DFT results

Task: estimate the r2SCAN ΔSCF on r2SCAN+rVV10 geometries result for an O atom (in C6H20HfN3O3Zr; bonded to H and Zr; accepting an H bond from O) of the adsorbed product of the step Zr-O-H* + Hf(NMe2)4 → Zr-O-Hf(NMe2)3* + HNMe2 (earlier: ZrCl4 binds at O-H and loses Cl as HCl, then H2O replaces the grafted group's Cl with OH, releasing HCl (three times)) on α-cristobalite SiO2(101) with 4.9 single silanols per nm² (coverage 0.61 per nm²) (remark: its lab check passed, but had no case like this; the product may have lower forms).
Answer: BE(O 1s) relative to E_vac of the surface prior to adsorption (single-line experimental calibration) 537.80 eV, O 1s binding energy shift relative to the substrate peak -0.17 eV, initial-state component of the O 1s binding energy shift with respect to the substrate line 0.00 eV and relaxation contribution to the O 1s chemical shift with respect to the substrate peak -0.17 eV

Task: estimate the LAK on r2SCAN geometries result for an In atom (neighbours O at 1.99, 2.02, 2.07 and 2.23 Å; nearest metal Zn at 2.97 Å; 2.47 Å from the defect) at an O vacancy (charge +2; the missing O was bonded to 1 In, 1 Ga and 1 Zn; nearest metals Ga at 2.1 Å, Zn at 2.1 Å, In at 2.5 Å, Ga at 3.0 Å and Zn at 3.4 Å) in glassy InGaZnO4 (remark: such values missed their lab check, which had only other elements; a learned potential made the glass).
Answer: ¹¹⁵In quadrupolar coupling constant C_Q 379 MHz and quadrupolar asymmetry 0.86

Task: estimate the harmonic transition-state theory on RPBE//rev-vdW-DF2 result for chlorine abstraction from adsorbed Al(N(CH3)2)3Cl by the aluminum/cobalt-terminated (110) face of CoAl to leave Al(N(CH3)2)3 and Cl on the surface.
Answer: base-10 logarithm of the forward reaction rate constant in s⁻¹ at 200 °C 11.3, base-10 logarithm of the forward reaction rate constant in s⁻¹ at 300 °C 11.7, base-10 logarithm of the forward reaction rate constant in s⁻¹ at 400 °C 12.0 and log₁₀(k_−1/s⁻¹), reverse step, per site with θ = 1 for each reacting adsorbate, T = 300 °C 1.4

Q: What does scalar-relativistic LDA give for the isolated neutral Ir–Ir diatomic system (lowest-energy state found, zero impact parameter, as a function of c.m. collision energy) (remark: not checked against measurements)?
A: The r_min at 1000 eV is 0.774 Å and the r_min at 3000 eV is 0.587 Å.

Task: estimate the ωB97M-V//ωB97X-D3(BJ) result for the gas-phase dissociation MoCp2Me⁺ → MoCp2 + CH3⁺ (remark: not checked against measurements; a ground state's spin is unsure).
Answer: energy change on dissociation at 0 K 5.68 eV

Task: estimate the RPBE on rescaled r2SCAN geometries result for a freestanding 1.71-nm-thick (0001)-oriented thin film of Ru (P6_3/mmc) (8-layer slab) (remark: this method missed its lab check on elements' work functions).
Answer: WF 4.79 eV

Q: What does optB88-vdW//rev-vdW-DF2 give for HCHO* → CH2* + O* on Co(0001) (remark: the same calculation in rev-vdW-DF2 missed its lab check)?
A: The activation barrier relative to the adsorbed reactant is 0.66 eV and the apparent activation energy relative to the gas-phase reactant is -0.37 eV.

Q: What does PBEsol + Boltzmann transport with a constant relaxation time give for Au3Zr (Pmmn) (after r2SCAN structural relaxation, unit cell with a < c < b) (remark: the same calculation in r2SCAN missed its lab check on Hall coefficients for a constant mean free path; the mean Hall coefficient's sign depends on the scattering that is assumed; so anisotropic that a polycrystal's value can lie far from the mean)?
A: The initial slope dρ_H/dB of the ordinary Hall resistivity for B ∥ a at 295 K (negative if electron-like) is -3.34 ×10⁻¹⁰ m³/C, the ordinary low-field Hall coefficient RH for B ∥ b at 295 K (negative for electrons) is -1.25 ×10⁻¹⁰ m³/C, the ordinary Hall resistivity per unit field ρH/B at 295 K for weak B along c (negative for electron-like conduction) is -1.54 ×10⁻¹⁰ m³/C and the orientationally averaged weak-field ordinary Hall coefficient at 295 K is -2.04 ×10⁻¹⁰ m³/C.

Task: estimate the B2GP-PLYP-D3(BJ)//ωB97X-D3(BJ) result for the gas-phase ion-pair formation e⁻ + SnCl3(NEt2) → SnCl2(NEt2)⁺ (as loosely held pieces) + Cl⁻ + e⁻ (remark: not checked against measurements).
Answer: 0 K thermochemical threshold energy 5.71 eV

Q: What does harmonic transition-state theory on RPBE//rev-vdW-DF2 give for the surface reaction SiH2I2(a) → SiH2I(a) + I(a) on the Si termination of CoSi2(111) in the presence of 16.1 preadsorbed Si atoms per nm² (periodic surface cell of 1.12 square nanometres) (remark: the reactant is unbound in this method, so this means little)?
A: The base-10 logarithm of the forward reaction rate constant in s⁻¹ at 200 °C is 6.9, the base-10 logarithm of the forward reaction rate constant in s⁻¹ at 300 °C is 7.8 and the base-10 logarithm of the forward reaction rate constant in s⁻¹ at 400 °C is 8.4.

Q: What does r²SCAN give for the anti-phase boundary on the (110) plane in AlSb (F-43m) (3% compressive strain normal to the plane, including the work done against the constant normal stress, periodic repeat of 30 Å) (remark: not checked against measurements)?
A: The computed BGN is 0.307 eV, the valence-band offset relative to the perfect crystal (positive when the edge is higher) is 0.251 eV and the CBM shift relative to the perfect crystal is -0.056 eV.

Q: What does r2SCAN+rVV10 give for the etch step (*Si)2SiCl2 → the surface without it + SiCl2(g) (SiCl2 leaving; once the site has reacted with 1 Cl2) on Si(100)-(2×1), with one Cl on each dimer atom (1.18 nm² cell) (remark: this method missed its lab check on desorption; includes the strain of a crowded layer)?
A: The reaction energy including product desorption is 1.57 eV and the desorption energy of the volatile product is 0.26 eV.

Task: estimate the r²SCAN result for interstitial O in non-crystalline Ga-Zn oxide of metal ratio Ga:Zn = 1:5 (remark: a learned potential made the glass; not checked against measurements, and a related check on crystals missed).
Answer: σ of ε(0/-2) over sites 0.11 eV and standard deviation σ of the site-resolved (0/-2) charge-state transition levels referenced to the valence-band maximum 0.12 eV

Task: estimate the transition-state theory on r2SCAN+rVV10 result for the reaction Mo(MeCp)(CO)2(NO) → Mo(MeCp)(CO)(NO)* + CO (Mo(MeCp)(CO)2(NO) = dicarbonyl(methylcyclopentadienyl)(nitrosyl)molybdenum) at a full inhibitor layer of aniline (bound by aniline + OH* → C6H6N* + H2O; 4.5 per nm²), less one molecule per cell, on amorphous Al2O3 surface bearing 7.2 OH groups per nm² (10 Pa gas pressure, 1.11 nm² cell) (remark: not checked against measurements; a higher saddle may lie on the way; from a constrained structure, not a true saddle; one patch of a glass that a learned potential made; the constraint may raise the top; the slab has a lower form; the true top may be higher; with estimated vibrations).
Answer: lg(r_net / s⁻¹) per site, competing pathways excluded, T = 150 °C -37.8, lg(r_net / s⁻¹) per site, competing pathways excluded, T = 250 °C -31.1 and lg(r_net / s⁻¹) per site, competing pathways excluded, T = 350 °C -26.5

Q: What does r2SCAN+rVV10 give for the Al/o-HfO2/Al stack in short circuit ((001)-oriented Pca2_1 film, (111)-oriented metal) (8 cation planes thick, fcc Al strained to fit the film, abrupt single-domain model, polarization counted from cubic fluorite, at the interface that the polarization points toward) (remark: not checked against measurements; the electrode is strained by up to 7.3%)?
A: The areal density of contacts between oxygen in the film and aluminum in the electrode is 7.6 per nm², the minimum O(film)–Al(electrode) interatomic distance d_min is 1.89 Å, the avg. contact length, film O to electrode Al is 1.89 Å, the areal density of contacts between hafnium in the film and aluminum in the electrode is 30.6 per nm², the minimum Hf(film)–Al(electrode) interatomic distance d_min is 2.92 Å and the avg. contact length, film Hf to electrode Al is 3.08 Å.

Task: estimate the RPBE//rev-vdW-DF2 result for the deposition of solid Ir from IrH(CO)4 vapor and 9/2 equiv of O3 gas with release of 4 CO2, 9/2 O2 and 1/2 H2O as gases (remark: this method missed its lab check, putting depositions too far uphill).
Answer: electronic energy of reaction -17.49 eV, reaction free energy ΔG(T = 200 °C, pi = 1 bar for each gas) -19.27 eV, reaction free energy ΔG(T = 300 °C, pi = 1 bar for each gas) -19.68 eV and reaction free energy ΔG(T = 400 °C, pi = 1 bar for each gas) -20.08 eV

Q: What does transition-state theory on HSE06-D3(BJ)//r2SCAN+rVV10 give for the etch step (*GeH)(*Si)2SiF + HF(g) → (*GeH)(*Si)SiF2 + *SiH (HF breaking the Si-Si back bond) on dimerized Si0.5Ge0.5(100)-(2×1) with all dimer atoms singly capped by hydrogen (attack on the 2.36 Å bond of Si, initial distances to F, Si, Si and Ge of 1.62, 2.35, 2.36 and 2.46 Å respectively, 1.22 nm² slab cell) (remark: r2SCAN+rVV10 missed its lab check on barriers; one random arrangement of the alloy)?
A: The log₁₀[r(1 Torr, 25 °C)/s⁻¹] for reaction from the gas phase (r per free site) is -18.6, the log₁₀[r(1 Torr, 250 °C)/s⁻¹] for reaction from the gas phase (r per free site) is -9.3, the log₁₀[r(1 Torr, 600 °C)/s⁻¹] for reaction from the gas phase (r per free site) is -4.2, the base-10 logarithm of the first-order rate constant in s⁻¹ for reaction of the adsorbed reactant at 25 °C is -14.1, the base-10 logarithm of the first-order rate constant in s⁻¹ for reaction of the adsorbed reactant at 250 °C is -2.7 and the base-10 logarithm of the first-order rate constant in s⁻¹ for reaction of the adsorbed reactant at 600 °C is 3.4.

Q: What does RPBE on r2SCAN geometries give for Ni on Zr's site in ZrB2 (P6/mmm) (rich limits set by the pure elements or spontaneous vacancies, ignoring other compounds) (remark: not checked against measurements; may not be converged with the cell's size)?
A: The Ni impurity formation energy in the Zr-rich limit, referenced to bulk Ni is 4.33 eV and the Ni impurity formation energy in the B-rich limit, referenced to bulk Ni is 1.34 eV.

Q: What does r2SCAN with semicore states give for an O atom (bonded to 1 Ga and 3 Zn at 1.82 to 2.02 Å) in amorphous indium gallium zinc oxide with an atomic ratio of In:Ga:Zn = 1:3:2 (pristine, quenched model 2) (remark: such values missed their lab check; a learned potential made the glass)?
A: The nuclear quadrupole coupling constant C_Q of ¹⁷O is -2.86 MHz.

Task: estimate the RPBE on rescaled r2SCAN geometries result for a freestanding 5.06-nm-thick (110)-oriented thin film of Cu (Fm-3m) (conduction along [001] at 300 K, 40 atomic planes thick) (remark: not checked against measurements).
Answer: width-normalised Sharvin conductance GSh/W 62.4 G₀/nm, Sharvin conductance per unit cross section GSh/A 0.931 ×10¹⁵ S/m², Sharvin conductance per unit area relative to the bulk value 0.886 and conductivity ratio σ/σ_bulk assuming equal, constant relaxation times 0.801

Q: What does B2GP-PLYP-D3(BJ)//ωB97X-D3(BJ) give for the I⁻ + LuI⁺ ion-pair channel of gas-phase LuI2 under electron impact (remark: not checked against measurements)?
A: The 0 K thermochemical threshold energy is 6.98 eV.

Task: estimate the rev-vdW-DF2//r2SCAN+rVV10 result for the reaction Ru(PhEt)(Et-chd) → C16H21Ru* + H* (by C-H scission; Ru(PhEt)(Et-chd) = (1-ethyl-1,4-cyclohexadiene)(ethylbenzene)ruthenium) on a-WO3 surface (4.1 OH nm⁻²) representing the native oxide of tungsten (1.46 nm² periodic slab model) (remark: r2SCAN+rVV10 missed its lab check on barriers; a lower path may exist; an electron probably moves on adsorption; crowded by its periodic images; may be too low, as electrons probably enter the slab's coarsely sampled conduction band; one patch of a glass that a learned potential made; the adsorbed molecule is an ion; the path was followed in a higher electronic state).
Answer: ETS − EIS, with the adsorbed state as initial state (IS) 1.34 eV

Task: estimate the r2SCAN ΔSCF on r2SCAN+rVV10 geometries result for a C atom (bonded to H and 2 C, and to Ru of the surface) of intact adsorbed NiCp2 on bare RuAl(110) (coverage 1.00 per nm²) (remark: its lab check passed, but had no case like this; partly dissociated, with a bond stretched by over 18%).
Answer: Fermi-referenced C 1s XPS binding energy calibrated to a single measured peak 283.91 eV

Task: estimate the GGA-PBEsol result for rock-salt-structured MgO with Mg-site Be substitution (6 in 16 f.u.) (most favorable arrangement found, cell and ions relaxed, space group P1, referred to pseudo-cubic axes a ≤ b ≤ c) (remark: the same calculation in r2SCAN+rVV10 missed its lab check; the rock-salt cell is probably only metastable; the rock-salt cell is far from its ideal form).
Answer: soft-mode frequency (E ∥ a) 429 cm^-1, soft-mode frequency along the b axis 619 cm^-1, c-axis soft-mode frequency 159 cm^-1, soft-mode fraction of the ionic dielectric constant along a 0.07, soft-mode dielectric strength normalised to the sum over all polar phonons (E ∥ b) 0.09 and c-axis soft-mode contribution normalized to the c-axis ionic dielectric constant 0.23

Q: What does harmonic transition-state theory on optB88-vdW//rev-vdW-DF2 give for the MoSi2(10-11) surface reaction SiHCl3* → SiCl3* + H* (hexagonal crystal structure, Si-terminated slab) (remark: the same calculation in rev-vdW-DF2 missed its lab check on barriers; DFT didn't follow the whole path)?
A: The base-10 logarithm of the forward reaction rate constant in s⁻¹ at 200 °C is 8.3, the base-10 logarithm of the forward reaction rate constant in s⁻¹ at 300 °C is 8.9, the base-10 logarithm of the forward reaction rate constant in s⁻¹ at 400 °C is 9.4, the log₁₀(k_−1/s⁻¹), reverse step, per site with θ = 1 for each reacting adsorbate, T = 300 °C is 4.0 and the log10 of the reactive sticking coefficient at 300 °C is -2.8.

Task: estimate the PBEsol on r2SCAN+rVV10 geometries result for an isolated slab with 6 metal-atom layers built from bulk ferroelectric Pca21 ZrO2 in the (010) orientation (polar direction c, surface excess of 2 O per 27 Å² on each side, as peroxo species) (remark: not checked against measurements).
Answer: surface formation energy (mean of both faces, relative to the crystal and free O2 at 0 K) 1.75 J m-2, ΔE vs. bulk m-phase (P21/c) and free O2 at 0 K 540.8 meV per cation, bulk energy of the parent phase with respect to monoclinic P21/c bulk 52.3 meV per cation, adsorption energy per O atom as peroxide, relative to the bare film and O2 (negative if favorable) 0.036 eV and abs. face-to-face vacuum-level offset 0.02 eV

Task: estimate the ωB97M-V//ωB97X-D3(BJ) result for the gas-phase dissociative ionization e⁻ + nPr → C2H5 + CH2⁺ + 2 e⁻ (parent molecule: propyl radical) (remark: not checked against measurements).
Answer: 0 K thermochemical threshold energy 14.47 eV

Q: What does r²SCAN give for a near-interface O vacancy in a-Al2O3/β-Ga2O3(-201) (6.0 Å into the β-Ga2O3 from interface 2, at a site bonded to 4 Ga, Fermi level at the VBM of β-Ga2O3, against O2 molecules) (remark: one site in one model; not checked against measurements)?
A: The formation energy for a defect charge of +2 is 0.04 eV, the formation energy for a defect charge of +1 is 3.14 eV and the formation energy for a defect charge of 0 is 5.04 eV.

Q: What does transition-state theory on optB88-vdW//r2SCAN+rVV10 give for the reaction [C5H7O2]* + Ru(tmm)(CO)3 → [C5H7O2]Ru(tmm)(CO)2* + CO (Ru(tmm)(CO)3 = tricarbonyl(trimethylenemethane)ruthenium) at a full inhibitor layer of acetylacetone (enol) (bound by Hacac + OH* → C5H7O2* + H2O; 2.0 per nm²) on amorphous TiO2 surface bearing 4.1 OH groups per nm² (10 Pa gas pressure, 1.46 nm² cell) (remark: not checked against measurements; one patch of a glass that a learned potential made; with estimated vibrations)?
A: The Arrhenius activation energy of the reaction from the adsorbed state at 250 °C is 1.73 eV, the log10 of the rate constant from the adsorbed state in s⁻¹ at 250 °C is -3.9, the log10 of the reverse rate constant in s⁻¹ at 250 °C is 9.7, the −kB d ln k_des/d(1/T) of the gaseous product at 250 °C is 0.22 eV, the log10 k_des (k_des in s⁻¹) for the gaseous product at 250 °C is 10.4 and the log10 of the reaction probability at 250 °C is -12.7.

Q: What does PBEsol (partly with r2SCAN force constants) + T-matrix and Boltzmann transport give for the gallium monovacancy (V_Ga) in β-Ga2O3 (1 × 10²⁰ defects per cm³ on tetrahedral gallium sites, each of charge -3, excluding scattering by free electrons and holes, mean over crystal directions) (remark: the same calculation in r2SCAN missed its lab check on dopants that give free carriers; the defect's scattering is probably a little low; the change in the bonds probably reaches beyond the atoms calculated; a lower structure may have been missed; this charge state may not be the stable one)?
A: The lattice thermal conductivity (T = 300 K, boundary mean free path Λb = 20 nm) is 4.60 W m-1 K-1, the lattice thermal conductivity (T = 300 K, boundary mean free path Λb = 100 nm) is 6.87 W m-1 K-1 and the lattice thermal conductivity (T = 300 K, boundary mean free path Λb = 1000 nm) is 10.1 W m-1 K-1.

Task: estimate the ωB97M-V/SMD//B3LYP-D4 with no outer waters result for the reaction of [SiO(OH)3]⁻ with C2H5NO2 in water to give [Si(C2H3NO2)(OH)3]⁻ and H2O (ligand, in any protonation state: acetohydroxamate) (remark: not checked against measurements, and ωB97M-V/SMD's mean absolute error on binding constants is 8.1 log units).
Answer: decimal logarithm of the equilibrium constant K at 25 °C 4.5 and standard reaction free energy ΔG° at 25 °C -26.0 kJ/mol

Task: estimate the rev-vdW-DF2 result for interstitial S inside the layer of free-standing monolayer GaS.
Answer: preferred charge state when the Fermi level lies at the middle of the band gap 0.00 e